The band of the bend of OH bonded to Hf and Si (mixed with the wag of NH2 bonded to Hf and N; one mode per cell) at the reacting site after the step O-HfCl3* + N2H4 → O-HfCl2(NHNH2)* + HCl (earlier: HfCl4 binds at O-H and loses Cl as HCl) on α-cristobalite SiO2(101) with 4.9 single silanols per nm² (1.6 nm² cell) was studied in PBEsol (remark: not checked against measurements; another conformer than in r2SCAN+rVV10; the product may have lower forms), where its IR intensity per cell with the field normal to the surface equals 160 km/mol.